Sr8In2Al [Immm] | r²SCAN | unscreened plasma energy of the conduction electrons 1.48 eV | smallest principal value of unscreened ħω_p 1.13 eV | lowest plasmon energy ħω_pl 9.31 eV | −ε′/ε″ (633 nm) 0.26 | solar absorptance at zero transmittance 47 % | fraction of daylight transmitted by a 10-nm-thick film 38 %
Cs4AsBr [C2/c, #15] | r2SCAN+SOC | r2SCAN E$_g$ w/ SOC 0.20 eV
indium niobium telluride (InNb$_4$Te$_8$) [Imm2, orthorhombic] | r2SCAN+rVV10 | m$_h$* (∥ b) 1.3 mₑ | c-axis hole mass m$_h$,c 4.5 mₑ | m$_h$* (∥ a) 6.7 mₑ
Gd6IrCl10 (gadolinium iridium chloride) [P-1, #2], Mössbauer hyperfine parameters of 155Gd | r2SCAN+rVV10 | mean IS (vs. SmPd$_3$ source) 0.55 mm/s
cesium potassium copper antimonide (Cs$_4$KCuSb$_2$) [R$\bar{3}$m, rhombohedral] | r2SCAN+rVV10 | valence-band separation E$_{v1}$ − E$_{v2}$ 0.26 eV
CoHC$_5$O$_4$ [C2/m, monoclinic] | r2SCAN shifted to the HSE06 gap | long-wavelength limit of the optical refractive index n$_∞$ 1.91 | high-frequency dielectric constant 3.67 | refractive index at 589 nm 1.99 | birefringence in the long-wavelength limit 0.423 | double refraction for 589 nm light 0.499 | Abbe value 15
Ta2Co2InSb [I-42d] | r²SCAN | ΔH$_f$ -0.2 eV atom⁻¹
Cs6PoO6 [R-3] | r²SCAN | m$_h$ (∥ ab) 7.2 mₑ | c-axis hole mass m$_h$,c 11 mₑ
intermetallic LaNiZn$_{11}$ [C2/m, monoclinic] | r²SCAN | number of electrons in occupied 3d states per Zn atom 10 | occupied Zn 3d band centre relative to E$_F$ -7.59 eV
Sr2IrO4 [I41/acd] | r²SCAN | transport spin polarisation -99 %
copper indium sulfide (CuInS$_2$) [Pna2$_1$, orthorhombic] | r2SCAN shifted to the HSE06 gap | refractive index n along [100] at λ = 589 nm 2.76 | RI at 589 nm (along b) 2.79 | RI at 589 nm (along c) 2.86; vs experiment: CuInS2 (I-42d): refractive index 2.7907 (at 900 nm, in the basal plane), refractive index 2.6156 (at 1500 nm, along c, 298 K)
C$_3$H$_{15}$Cl$_3$MnNO$_3$P [P2$_1$, monoclinic] | r2SCAN+rVV10 | Pugh's ratio B/G 1.88 | longitudinal sound velocity 4.39 km/s | transverse speed of sound 2.45 km/s | average elastic wave velocity v$_m$ 2.72 km/s | Debye temperature θ$_D$ 374 K | theoretical minimum κ$_L$ 1.1 W/mK